Calculated properties

crystal  method  remark  E$_{segr}$ vs the same defect in bulk RuAl (<0 = bound) [eV]
diffusion of the pair of substitutional W and a vacancy on Ru sites along the Σ3 (112)[1-10] symmetric tilt grain boundary in CsCl-type RuAl  RPBE  not checked against measurements; the defect's lowest form includes an antisite, and might come apart  -1.26